PBEsol gives Tl2Sr3Pb2F12 (C2/m, No. 12) an E_form of -2.94 eV/atom.
r2SCAN gives NaBaSc(BO3)2 (R-3, No. 148) an E_form of -3.02 eV/atom.
r2SCAN predicts that TiNbPt8 (R-3m, No. 166) has an E_form of -0.66 eV/atom.
r2SCAN+rVV10 predicts that NaAg (Fd-3m, No. 227) has an E_form of 0.04 eV/atom.
r2SCAN+rVV10 predicts that Cd2SCl2 (P-3m1, No. 164) has an E_form of -1.15 eV/atom.
r2SCAN predicts that mercury indium sulfide (Pmm2, No. 25) has an E_form of -0.56 eV/atom.
r2SCAN predicts that Co2VAl (Fm-3m) has an E_form of -0.44 eV/atom.
r2SCAN predicts that MgZrTeO6 (P321) has an E_form of -2.46 eV/atom.
r2SCAN+rVV10 gives CsLiO (P4/nmm) an E_form of -1.58 eV/atom.
r2SCAN predicts that Nb3C2O2 (R-3m, No. 166) has an E_form of -1.45 eV/atom.
PBE predicts that Cs2Cu6Au9 (P4/mmm, No. 123) has an E_form of -0.09 eV/atom.
r2SCAN gives La3ZnO5Cl (P4/nmm) an E_form of -3.17 eV/atom.
PBEsol predicts that Rb3WO4F (I4/mcm) has an E_form of -2.30 eV/atom.
PBE predicts that cerium monoxide (Fm-3m, No. 225) has an E_form of -2.85 eV/atom.
r2SCAN+rVV10 gives CaThSi2 (Pmmn, No. 59) an E_form of -0.66 eV/atom.
PBEsol gives LaRhSi (P213, No. 198) an E_form of -0.96 eV/atom.
r2SCAN gives LaNiZn (P-62m, No. 189) an E_form of -0.35 eV/atom.
r2SCAN gives LiBe4AlN4 (P-3m1, No. 164) an E_form of -1.19 eV/atom.
r2SCAN gives V3Zn2Ga2Al5 (I4/mmm, No. 139) an E_form of -0.24 eV/atom.
r2SCAN gives KTeO2F (P1) an E_form of -1.74 eV/atom.
r2SCAN+rVV10 predicts that PbGeTeO6 (P312, No. 149) has an E_form of -1.50 eV/atom.
PBE predicts that trimolybdenum phosphide (I-42m, No. 121) has an E_form of -0.36 eV/atom.
r2SCAN gives Cu7Ga (Fm-3m) an E_form of -0.05 eV/atom.
r2SCAN gives MgZnO2 (P3m1, No. 156) an E_form of -2.25 eV/atom.
r2SCAN predicts that rubidium zirconate (P63/mcm, No. 193) has an E_form of -2.58 eV/atom.
r2SCAN+D4 gives ZnSbO2Cl (Cmcm, No. 63) an E_form of -1.43 eV/atom.
r2SCAN+rVV10 predicts that CsNaRu3As3 (P4mm, No. 99) has an E_form of -0.44 eV/atom.
r2SCAN gives ReAl12 (Im-3) an E_form of -0.14 eV/atom.
r2SCAN+rVV10 gives TlPb2Se6 (I4/mcm, No. 140) an E_form of -0.35 eV/atom.
As measured, CdBr2 (hexagonal) has a formation enthalpy of -1.09 eV/atom (298 K). r2SCAN+D4 predicts that CdBr2 (R-3m) has an E_form of -1.06 eV/atom.
r2SCAN predicts that Ta2N3 (P-4m2, No. 115) has an E_form of -1.25 eV/atom.
r2SCAN gives HfCuSi (Pnma, No. 62) an E_form of -0.64 eV/atom.